[SCAN] MoTiS2Se2 (P-6m2) (remark: doubtful: it includes the strain energy of another functional's geometry): formation energy = -1.02 eV/atom
[r²SCAN+rVV10] NiRu3Zr2 (R-3m, no. 166): formation energy = -0.39 eV/atom
[PET-OMat-S (machine-learned potential)] Y2Mn2Ga2B (C2/m): formation energy = -0.38 eV/atom
[LDA] ScHfNO2 (I212121) (remark: doubtful: it includes the strain energy of another functional's geometry): formation energy = -3.30 eV/atom
[r2SCAN] Pb4S4SeZn (R3m, no. 160): formation energy = -0.62 eV/atom
[rev-vdW-DF2] Se2Sn3Te (P-3m1, no. 164), started as P-3m1: formation energy = -0.41 eV/atom
[SCAN] CuGaSe2 (Ibam, no. 72) (remark: doubtful: it includes the strain energy of another functional's geometry): formation energy = -0.38 eV/atom [measured: CuGaSe2 (I-42d): formation enthalpy -316.6 kJ/mol]
[MACE-MPA-0 (machine-learned potential)] CsTe2Tm (R-3m, no. 166): formation energy = -1.39 eV/atom
[r2SCAN] B5N3As2 (Cm): formation energy = -0.24 eV/atom
[vdW-DF3-opt1] Sn2PtS6 (P-3m1): formation energy = -0.52 eV/atom
[r2SCAN] PbCl2F (I4/mmm): formation energy = -1.38 eV/atom
[r²SCAN+D3(BJ)] C2H6S6 (P21/c, no. 14): formation energy = -0.01 eV/atom
[PBEsol] La3NbO7 (Cmcm, no. 63): formation energy = -3.36 eV/atom
[HSE06] Mo5TaTiV (I4mm, no. 107): formation energy = -0.10 eV/atom
[LDA] Mo2N2SiTi (P4mm, no. 99) (remark: doubtful: it includes the strain energy of another functional's geometry): formation energy = -0.66 eV/atom
[PBEsol] Co2Si (P63/mmc, no. 194): formation energy = -0.47 eV/atom [measured: Co2Si (Pnma): formation enthalpy -115 kJ/mol, or -0.399 eV/atom (298 K)]
[r²SCAN+D4] Cl5N2P (P1, no. 1): formation energy = -0.57 eV/atom
[optB88-vdW] Ag6InV (P4/mmm, no. 123) (remark: not the ground state; doubtful: it includes the strain energy of another functional's geometry): formation energy = 0.16 eV/atom
[RPA@r²SCAN] AlGeSc (Cmcm, no. 63): formation energy = -0.61 eV/atom
[PBEsol] CrNTi2 (P63/mmc, no. 194): formation energy = -0.82 eV/atom
[WC] AgAl3As2Se2 (P-4m2, no. 115) (remark: doubtful: it includes the strain energy of another functional's geometry): formation energy = -0.49 eV/atom
[MACE-MPA-0 (machine-learned potential)] Fe2Pd8Pt (C2/m, no. 12): formation energy = -0.09 eV/atom
[r2SCAN] AlO6Pb2Ta (Fm-3m, no. 225): formation energy = -2.47 eV/atom
[r2SCAN] CaCrO4 (Imma, no. 74): formation energy = -2.42 eV/atom [measured: CaCrO4 (I41/amd): formation enthalpy -1379.1 kJ/mol (single crystal, 298 K)]
[MACE-MPA-0 (machine-learned potential)] TaTi2 (P63/mmc, no. 194) (remark: doubtful: it relaxed to a cell whose proportions differ from the given one's by over 8%): formation energy = 0.19 eV/atom
[r²SCAN+D3(BJ)] ClSbSe (C2, no. 5) (remark: doubtful: it includes the strain energy of another functional's geometry): formation energy = -0.50 eV/atom
[PBEsol] Ag2S2TeTi (Cmc21, no. 36): formation energy = -0.46 eV/atom
[PBEsol] Fe3Hf4Pt (Pmmm, no. 47), spins ferromagnetic: formation energy = -0.47 eV/atom
[PBEsol] AuBr2Cs2I3 (P-1, no. 2): formation energy = -1.08 eV/atom
[LDA] OSiZr3 (Cmcm, no. 63) (remark: doubtful: it includes the strain energy of another functional's geometry): formation energy = -1.76 eV/atom
[PBEsol] Cu2In2SbSn (R3m, no. 160): formation energy = 0.00 eV/atom
[HSE06] BiGaO8Ta2 (Cm, no. 8): formation energy = -2.38 eV/atom